Calculated properties

Ba<sub>3</sub>RhC<sub>3</sub>N<sub>3</sub> (P6<sub>3</sub>/m), boron incorporated on the carbon sublattice, 1 of 12 replaced by GGA-PBEsol (remark: doubtful) → total spin moment per cell 0.144 μB, maximum spin magnetic moment on a single atom 0.006 μB
Mg<sub>2</sub>HgZn<sub>5</sub>S<sub>8</sub> (P3m1), neutral vacant zinc site (site 3 of 5), 64-atom supercell by r2SCAN+D4 (remark: doubtful: the cell isn't fully relaxed) → total spin moment per cell 2 μB, maximum spin magnetic moment on a single atom 0.299 μB
CdSnSiO<sub>5</sub> (C2/c), indium incorporated on the silicon sublattice, 1 of 4 replaced by LAK → total spin moment per cell 1 μB, maximum spin magnetic moment on a single atom 0.246 μB
2H-SnS<sub>2</sub>, gold incorporated on the tin sublattice, 1 of 9 replaced by r2SCAN+rVV10 (remark: doubtful) → total spin moment per cell 0.333 μB, maximum spin magnetic moment on a single atom 0.098 μB
Sr8Bi4OF2 (I4/mmm), Sn substituting for Bi (14-fold site), 1 in 8 by GGA-PBEsol (remark: doubtful) → total spin moment per cell 0.382 μB, maximum spin magnetic moment on a single atom 0.101 μB
Sc<sub>3</sub>ZnN (Imma), neutral zinc-on-nitrogen antisite defect, 30-atom supercell by GGA-PBEsol (remark: doubtful: the moment doesn't fit the electron count, so bands are partly filled on this k-mesh) → total spin moment per cell 0.735 μB, maximum spin magnetic moment on a single atom 0.057 μB
tetragonal KNbO<sub>3</sub>, chromium incorporated on the niobium sublattice, doped with 25% chromium by mBJ → total spin moment per cell 1 μB, maximum spin magnetic moment on a single atom 0.854 μB
Na<sub>4</sub>CdAs<sub>2</sub> (R-3m), neutral vacant sodium site (10-fold site), 28-atom supercell by r2SCAN+rVV10 (remark: doubtful) → total spin moment per cell 0.259 μB, maximum spin magnetic moment on a single atom 0.024 μB
β-PbO2 (P42/mnm), Rh substituting for Pb, 1 in 8 by r²SCAN (remark: doubtful) → total spin moment per cell 1.074 μB
La<sub>3</sub>InO<sub>6</sub> (Cmc2<sub>1</sub>), iron incorporated on the indium sublattice, 1 of 4 replaced by r2SCAN+rVV10 → total spin moment per cell 5 μB, maximum spin magnetic moment on a single atom 3.769 μB
YCoF<sub>5</sub> (C2/c), oxygen incorporated on the fluorine sublattice (2-fold site), 1 of 20 replaced by r2SCAN+rVV10 → total spin moment per cell 13 μB, maximum spin magnetic moment on a single atom 2.853 μB
Bi<sub>4</sub>Si<sub>3</sub>O<sub>12</sub> (I-43d), zinc incorporated on the silicon sublattice, 1 of 6 replaced by r²SCAN → total spin moment per cell 2 μB, maximum spin magnetic moment on a single atom 0.151 μB